DFT results

When amorphous W2C with one W atom replaced by B (mean over sites) is calculated with r2SCAN meta-GGA (remark: a learned potential made the glass), the net atomic charge of B from Bader analysis is 0.40 e, the volume assigned to boron by Bader partitioning of the charge density is 7.0 Å³, the magnetic moment on B is 0 μ_B and the nearest-neighbor distance of B is 1.75 Å.
We ran r2SCAN meta-GGA on B on Be's site next to B on Be's site in wurtzite BeO (P63mc) (charge -2, atom: B with 2 O at 1.40 to 1.62 Å, 1 B at 1.53 Å and 2 Be at 1.97 to 1.99 Å, part of the defect) (remark: leaves out electrons in basins with no nucleus) and found that its ground-state Bader charge of B is 1.22 e.
We ran r2SCAN on r2SCAN+rVV10 geometries on a B atom (bonded to 3 H, and to Si and 2 Ni of the surface) of intact adsorbed BH3 on pristine NiSi(010) in the Pnma setting with b as the smallest lattice parameter (coverage 0.89 per nm²) (remark: the thin slab distorts; the surface is metastable, as it has a lower form) and found that its Bader charge on B in the ground state is 1.07 e, its q_Bader(B) with the core hole (hole charge included) is -0.62 e and its change in adsorbate Bader electron population from the ground state to the core-hole state (overestimates electron transfer) is 0.91.
We ran r2SCAN meta-GGA on an additional B atom in a-W2N (in one cell, at the most stable site, with nearby atoms W 2.14, W 2.19, W 2.20, W 2.29, W 2.29, W 2.37, W 2.49 Å away) (remark: a most stable site has a host atom moved to another place, and a lower one may have been missed; a learned potential made the glass) and found that its partial charge on boron from Bader analysis is -1.18 e, its estimated partial volume per B atom is 6.4 Å³ and its greatest distance moved by a host atom (one of the nitrogen atoms) is 3.07 Å.